Calculated properties

* bulk Ge (Fd-3m) containing Sb_Ge defects at a site fraction of 1.85% (8.1×10²⁰ cm⁻³), periodically doped with neutral impurities, r2SCAN cell parameters from before doping, excluding SOC, CB edge read at the L point: HSE06 on r2SCAN geometries (remark: this method missed its lab check; the band edge that is followed isn't the host's outermost in this method) calculated change in the band gap on doping (between the host-like band edges) -0.028 eV
* bulk Ge (Fd-3m) containing P_Ge defects at a site fraction of 1.85% (8.1×10²⁰ cm⁻³), periodically doped with neutral impurities, r2SCAN cell parameters from before doping, excluding SOC, CB edge read at the L point: HSE06 on r2SCAN geometries (remark: this method missed its lab check; the band edge that is followed isn't the host's outermost in this method) calculated change in the band gap on doping (between the host-like band edges) -0.101 eV
* SiGe (F-43m) with Ga replacing 0.926% of the Ge atoms (2.2×10²⁰ cm⁻³), atomically ordered alloy, neutral dopants on a regular lattice, r2SCAN cell of the dopant-free crystal, SOC off: r²SCAN (remark: the same calculation in HSE06 missed its lab check) calculated change in the band gap on doping (between the host-like band edges) -0.023 eV
* InP (F-43m) with Cd replacing 3.12% of the In atoms (6.1×10²⁰ cm⁻³), periodic doping, neutral charge state, lattice vectors held at pristine r2SCAN+rVV10 values, SOC off: LAK on r2SCAN geometries (remark: the same calculation in HSE06 missed its lab check) calculated change in the band gap on doping (between the host-like band edges) -0.026 eV
* β-Ga2O3 (C2/m) with Ge on 2.5% of the Ga sites (9.5×10²⁰ cm⁻³), periodic array of neutral dopants, site beside 4 O, at the undoped r2SCAN lattice, site symmetry m, no spin-orbit coupling: r²SCAN (remark: the same calculation in HSE06 missed its lab check; another form is close in energy, and other methods may prefer it) calculated change in the band gap on doping (between the host-like band edges) -0.073 eV
* hexagonal ZnO (P63mc) with Hf substituting for 2.78% of the Zn atoms (1.2×10²¹ cm⁻³), periodic dopants in charge state q = 0, undoped lattice parameters from r2SCAN, w/o SOC: LAK on r2SCAN geometries (remark: the same calculation in HSE06 missed its lab check) calculated change in the band gap on doping (between the host-like band edges) -0.046 eV
* Si3Ge (P-4m2) with In on 1.56% of the Ge sites (1.9×10²⁰ cm⁻³), ordered alloy, periodic array of neutral dopants, at the undoped r2SCAN lattice, no spin-orbit coupling: LAK on r2SCAN geometries (remark: the same calculation in HSE06 missed its lab check) calculated change in the band gap on doping (between the host-like band edges) -0.071 eV
* 3C-SiC (F-43m) with Ge on 1.56% of the Si sites (7.6×10²⁰ cm⁻³), periodic array of neutral dopants, at the undoped r2SCAN lattice, no spin-orbit coupling: HSE06 on r2SCAN geometries (remark: this method missed its lab check) calculated change in the band gap on doping (between the host-like band edges) 0.004 eV
* Sn-doped InGaZnO4 (R3m, 11.1% of Ga sites substituted, 1.4×10²¹ cm⁻³), crystal with separate Ga and Zn layers, neutral dopants in a periodic supercell, undoped r2SCAN lattice parameters, without SOC: HSE06 on r2SCAN geometries (remark: this method missed its lab check) calculated change in the band gap on doping (between the host-like band edges) -0.288 eV
* bulk Ge (Fd-3m) containing Al_Ge defects at a site fraction of 1.56% (6.8×10²⁰ cm⁻³), periodically doped with neutral impurities, r2SCAN cell parameters from before doping, excluding SOC, CB edge read at the L point: HSE06 on r2SCAN geometries (remark: this method missed its lab check; the band edge that is followed isn't the host's outermost in this method) calculated change in the band gap on doping (between the host-like band edges) -0.032 eV
* hexagonal ZnO (P63mc) with Ge substituting for 2.78% of the Zn atoms (1.2×10²¹ cm⁻³), periodic dopants in charge state q = 0, undoped lattice parameters from r2SCAN, w/o SOC: LAK on r2SCAN geometries (remark: the same calculation in HSE06 missed its lab check) calculated change in the band gap on doping (between the host-like band edges) -0.178 eV
* hexagonal ZnO (P63mc) with Ga substituting for 6.25% of the Zn atoms (2.6×10²¹ cm⁻³), periodic dopants in charge state q = 0, undoped lattice parameters from r2SCAN, w/o SOC: LAK on r2SCAN geometries (remark: the same calculation in HSE06 missed its lab check) calculated change in the band gap on doping (between the host-like band edges) -0.172 eV
* Si-substituted GaN (P63mc, Ga-site dopant fraction 2.08%, dopant density 9.2×10²⁰ cm⁻³), periodic dopants in charge state q = 0, undoped lattice parameters from r2SCAN, w/o SOC: r²SCAN (remark: the same calculation in HSE06 missed its lab check) calculated change in the band gap on doping (between the host-like band edges) -0.004 eV
* Ta-doped 2H-WSe2 (P63/mmc) with 3.12% of W sites substituted (5.0×10²⁰ cm⁻³), layered bulk, neutral dopants in a periodic supercell, undoped r2SCAN+rVV10 lattice parameters, without SOC: r2SCAN on r2SCAN+rVV10 geometries (remark: the same calculation in HSE06 missed its lab check) calculated change in the band gap on doping (between the host-like band edges) -0.029 eV
* Si3Ge (P-4m2) containing 1.5×10²¹ C atoms/cm³ in place of 12.5% of the Ge atoms, atomically ordered alloy, neutral dopants on a regular lattice, r2SCAN cell of the dopant-free crystal, SOC off: r²SCAN (remark: the same calculation in HSE06 missed its lab check) calculated change in the band gap on doping (between the host-like band edges) 0.006 eV
* rhombohedral (R3m) InGaZnO4 in which 6.25% of the In is replaced by Zr ([Zr] = 7.7×10²⁰ cm⁻³), crystal with separate Ga and Zn layers, neutral dopants in a periodic supercell, undoped r2SCAN lattice parameters, without SOC: LAK on r2SCAN geometries (remark: the same calculation in HSE06 missed its lab check) calculated change in the band gap on doping (between the host-like band edges) 0.044 eV